Simulation summary

A surface Hf atom (bonded to 4 O and 2 F, and to F of the adsorbate; 1.0 Å below the adsorbate-free surface's top heavy atom) beside reacted MoF6 (split into F5Mo (on Hf and O) and F (on Hf)) on fluorinated monoclinic HfO2(001), with 7.6 bridging F per nm² (coverage 0.95 per nm²) was studied in r2SCAN on r2SCAN+rVV10 geometries (remark: one of several forms of this termination; the surface is metastable, as it has a lower form; other products may be lower), where its ground-state partial charge on Hf from Bader analysis equals 2.69 e and its Bader atomic charge q(Hf) in the core-hole final state, hole charge counted equals 2.88 e.